DFT results

According to r²SCAN, a neutral native Ge interstitial in Y8Ge3PS4 (R-3m) (32-atom supercell) has a largest displacement of a host atom of 0.525 angstrom.
At the PET-MAD-S 1.6 (machine-learned potential) level, a neutral Ge-site vacancy in Sc2GeSe (R-3m) (28-atom cell, μ_i = μ_i(pure element)) shows a formation energy E_f of 2.1 eV.
At the r²SCAN level, Zn-site Cu in LiZn2GaO4 (I-42m) (substitution level 1/8) (remark: doubtful: the run may have ended in a false, metastable or unconverged electronic or spin state) shows a maximum local spin moment of 0.631 μ_B.
According to HSEsol, the (101) face of BaIr2B2 (I4/mmm) (film thickness 11.1 Å) has a work function of 4.4 eV.
At the HSE06 level, Ca-site Nb in cubic CaSiO3 perovskite (substitution level 1/8) shows a theoretical maximum gap around the Fermi energy of 3.427 eV, a theoretical occupied-unoccupied gap of 1.353 eV, a total spin moment m_s of the cell of 3 μ_B and a maximum local spin moment of 2.310 μ_B.
According to optPBE-vdW, the (010) face of NiAgCu2Al6 (Cm) (film thickness 4.1 Å) (remark: doubtful: it includes the strain energy of another functional's geometry) has a surface energy of 1.1 J/m².
According to GGA-PBEsol, the (010) face of LaCo2Zn5 (Immm) (film thickness 3.6 Å) has a work function of 4.0 eV.
According to GGA-PBEsol, a neutral Li interstitial in rock-salt GaP (Fm-3m) (32-atom cell, Ga-rich) has a formation energy E_f of -0.3 eV.
At the HSE06 level, the (10-11) face of Ca4Pd2Au (R-3m) (film thickness 12.7 Å) shows a work function of 2.7 eV.
At the r²SCAN level, Sb-site Se (site 2 of 2) in Ga4As3Sb (Cm) (substitution level 1/6) shows a substitutional energy of -0.2 eV.
According to mBJ, β-cristobalite-type GeO2 (I-42d) has a median ħω of optical transitions of 13.78 eV.
According to HSE06, a neutral native Zr interstitial in Zr4GaSnN2 (P-6m2) (32-atom cell, μ_i = μ_i(pure element)) (remark: doubtful: it includes the strain energy of another functional's geometry) has a formation energy E_f of 1.9 eV.
At the GGA-PBEsol level, Au2Ag2GaSn7 (P1) (two widely spaced dopants) shows an a-axis lattice constant of 9.201 angstrom, a length of lattice vector b of 9.287 angstrom, a c-axis length of 9.312 angstrom and a minimum Ga–Ga separation of 5.584 angstrom.
At the LDA level, a neutral Zn vacancy in RbLiZnSe2 (I-4m2) (25-atom cell, from the pure elements) (remark: doubtful: it includes the strain energy of another functional's geometry) shows a formation energy E_f of 3.2 eV.
According to HSE06, the (100) face of Ca2B2SiO7 (P-421m) (film thickness 10.6 Å) has an average nearest-neighbour interatomic distance of 1.590 angstrom, a film thickness t from the outermost nuclear positions of 9.511 angstrom and a closest atom–atom distance of 1.313 angstrom.
According to HSE06, F substituting for N in zinc-blende GaN (F-43m) (1 in 16) has a theoretical maximum gap around the Fermi energy of 1.942 eV and a theoretical occupied-unoccupied gap of 1.942 eV. As measured, undoped GaN (zincblende, F-43m) has a band gap of 3.3 eV (0 K).